Calculated properties

ScIn2Al3N6 (space group #8) | DD-r2SCANH | computed largest spacing between adjacent energy levels near the Fermi level: 3.322 eV | computed HOMO-LUMO gap: 3.322 eV
InGaSe3 (space group #12) | r2SCAN+D3(BJ) | computed largest spacing between adjacent energy levels near the Fermi level: 1.042 eV | computed HOMO-LUMO gap: 1.042 eV
CdSiPAs (space group Cc), Hg substituting for Cd, 1 in 8 | hybrid DFT (HSE06) | computed largest spacing between adjacent energy levels near the Fermi level: 1.824 eV | computed HOMO-LUMO gap: 1.824 eV
Sc2C3N6 (space group #12), neutral oxygen interstitial, supercell of 33 atoms | DD-r2SCANH | computed largest spacing between adjacent energy levels near the Fermi level: 3.675 eV | computed HOMO-LUMO gap: 3.675 eV
Zn2TiO4 (space group #227), neutral vacant zinc site, supercell of 28 atoms | MS-B86bl | computed largest spacing between adjacent energy levels near the Fermi level: 3.550 eV | computed HOMO-LUMO gap: 0.000 eV; vs experiment: undoped Zn2TiO4 (cubic inverse spinel, Fd-3m): optical gap 3.44 eV (direct Tauc plot, phase assigned within multiphase powder, diffuse reflectance Tauc plot)
Ruddlesden-Popper Ba2SnO4, tin-site vanadium, 1-in-5 replacement | DD-RSH-CAM | computed largest spacing between adjacent energy levels near the Fermi level: 5.905 eV | computed HOMO-LUMO gap: 5.905 eV | total spin moment ms of the cell: 1 μ_B | maximum site-projected spin moment: 0.890 μ_B
Ca4Bi2O (space group #139), neutral vacant calcium site (10-fold site), supercell of 35 atoms | HISS (remark: doubtful: the moment doesn't fit the electron count, so bands are partly filled on this k-mesh) | computed largest spacing between adjacent energy levels near the Fermi level: 1.688 eV | computed HOMO-LUMO gap: 0.000 eV | total spin moment ms of the cell: 1.25 μ_B | maximum site-projected spin moment: 0.192 μ_B
LiAlMo2O8 (space group #2), molybdenum-site tungsten (site 1 of 2), 1-in-8 replacement | SCAN+rVV10 | computed largest spacing between adjacent energy levels near the Fermi level: 4.235 eV | computed HOMO-LUMO gap: 4.235 eV
In5Ga3Se6S2 (space group P3m1) | r2SCAN+D3(BJ) | computed largest spacing between adjacent energy levels near the Fermi level: 1.039 eV | computed HOMO-LUMO gap: 1.039 eV
AgGeTaO5 (space group C2/c) | HSE12 | computed largest spacing between adjacent energy levels near the Fermi level: 4.477 eV | computed HOMO-LUMO gap: 4.477 eV
KAcSeTe (space group #160), selenium-site bismuth, 1-in-7 replacement | DD-r2SCANH (remark: doubtful) | computed largest spacing between adjacent energy levels near the Fermi level: 1.369 eV
RbCrSnSe4 (space group #6), tin-site bismuth, 1-in-4 replacement | hybrid DFT (HSE06) | computed largest spacing between adjacent energy levels near the Fermi level: 0.682 eV | computed HOMO-LUMO gap: 0.538 eV | total spin moment ms of the cell: 11 μ_B | maximum site-projected spin moment: 3.153 μ_B